Crystal, Space group, Functional, Result
La2Ni3AuAs4, No. 115, r2SCAN meta-GGA, partial DOS of La 5d states at E_F per eV and La atom 0.24; partial DOS of La 4f states at E_F per eV and La atom 0.10; partial DOS of Ni 3d states at E_F per eV and Ni atom 0.58; partial DOS of Au 5d states at E_F per eV and Au atom 0.11; partial DOS of As 4s states at E_F per eV and As atom 0.029; partial DOS of As 4p states at E_F per eV and As atom 0.28
Pt2CuGe4, No. 166, r2SCAN meta-GGA, partial DOS of Pt 5d states at E_F per eV and Pt atom 0.21; partial DOS of Cu 3d states at E_F per eV and Cu atom 0.19; partial DOS of Ge 4s states at E_F per eV and Ge atom 0.077; partial DOS of Ge 4p states at E_F per eV and Ge atom 0.35
Mn2AuBr8, No. 12, r²SCAN+U+rVV10, partial DOS of Mn 3d states at E_F per eV and Mn atom 0.28; partial DOS of Au 5d states at E_F per eV and Au atom 0.018; partial DOS of Br 4p states at E_F per eV and Br atom 0.23
Mn4CuAlC2, P-6m2, r2SCAN meta-GGA, partial DOS of Mn 3d states at E_F per eV and Mn atom 0.34; partial DOS of Cu 3d states at E_F per eV and Cu atom 0.092; partial DOS of Al 3p states at E_F per eV and Al atom 0.099; partial DOS of C 2p states at E_F per eV and C atom 0.036
Zr2Co6C, No. 225, r2SCAN meta-GGA, partial DOS of Zr 4d states at E_F per eV and Zr atom 0.031; partial DOS of Co 3d states at E_F per eV and Co atom 0.39; partial DOS of C 2p states at E_F per eV and C atom 0.069
Ni2RhZnC, No. 123, r2SCAN meta-GGA, partial DOS of Ni 3d states at E_F per eV and Ni atom 0.92; partial DOS of Rh 4d states at E_F per eV and Rh atom 0.61; partial DOS of Zn 3d states at E_F per eV and Zn atom 0.002; partial DOS of C 2p states at E_F per eV and C atom 0.59
Pd4Au2Sn, P1, r2SCAN meta-GGA, partial DOS of Pd 4d states at E_F per eV and Pd atom 0.27; partial DOS of Au 5d states at E_F per eV and Au atom 0.10; partial DOS of Sn 5s states at E_F per eV and Sn atom 0.096; partial DOS of Sn 5p states at E_F per eV and Sn atom 0.31
Mg2Mn3AlS8, No. 12, r2SCAN meta-GGA, partial DOS of Mn 3d states at E_F per eV and Mn atom 0.32; partial DOS of Al 3p states at E_F per eV and Al atom 0.009; partial DOS of S 3p states at E_F per eV and S atom 0.21
Sr2MgCu3Sb4, No. 115, r2SCAN meta-GGA, partial DOS of Sr 4d states at E_F per eV and Sr atom 0.040; partial DOS of Cu 3d states at E_F per eV and Cu atom 0.039; partial DOS of Sb 5s states at E_F per eV and Sb atom 0.021; partial DOS of Sb 5p states at E_F per eV and Sb atom 0.14
ScTi5Ga6, No. 12, r2SCAN meta-GGA, partial DOS of Sc 3d states at E_F per eV and Sc atom 0.53; partial DOS of Ti 3d states at E_F per eV and Ti atom 1.04; partial DOS of Ga 4s states at E_F per eV and Ga atom 0.020; partial DOS of Ga 4p states at E_F per eV and Ga atom 0.15
MgNi5Ga2, No. 139, r2SCAN meta-GGA, partial DOS of Ni 3d states at E_F per eV and Ni atom 0.62; partial DOS of Ga 4s states at E_F per eV and Ga atom 0.042; partial DOS of Ga 4p states at E_F per eV and Ga atom 0.25
La3In4, Cmcm, r2SCAN meta-GGA, partial DOS of La 5d states at E_F per eV and La atom 0.78; partial DOS of La 4f states at E_F per eV and La atom 0.065; partial DOS of In 5s states at E_F per eV and In atom 0.032; partial DOS of In 5p states at E_F per eV and In atom 0.33
Ca2AuSi3, No. 69, r2SCAN meta-GGA, partial DOS of Ca 3d states at E_F per eV and Ca atom 0.14; partial DOS of Au 5d states at E_F per eV and Au atom 0.021; partial DOS of Si 3p states at E_F per eV and Si atom 0.10
Ca3MoN3, No. 63, r2SCAN meta-GGA, partial DOS of Ca 3d states at E_F per eV and Ca atom 0.028; partial DOS of Mo 4d states at E_F per eV and Mo atom 0.15; partial DOS of N 2p states at E_F per eV and N atom 0.025
BaLa5Sn3, P63/mcm, r2SCAN meta-GGA, partial DOS of Ba 5d states at E_F per eV and Ba atom 1.30; partial DOS of La 5d states at E_F per eV and La atom 0.73; partial DOS of La 4f states at E_F per eV and La atom 0.088; partial DOS of Sn 5s states at E_F per eV and Sn atom 0.015; partial DOS of Sn 5p states at E_F per eV and Sn atom 0.16
Y6PdTe2, No. 189, r²SCAN+rVV10, partial DOS of Y 4d states at E_F per eV and Y atom 1.04; partial DOS of Pd 4d states at E_F per eV and Pd atom 0.17; partial DOS of Te 5s states at E_F per eV and Te atom 0.007; partial DOS of Te 5p states at E_F per eV and Te atom 0.057